Calculations on NiGe (space group Pm-3m, #221) with PET-OMat-S (machine-learned potential) (remark: without LO-TO splitting) yield a top zone-centre optical mode of 135 cm^-1.
With r2SCAN+SOC, we obtain for a sheet of TiTe2 (remark: without LO-TO splitting) a top zone-centre optical mode of 268 cm^-1.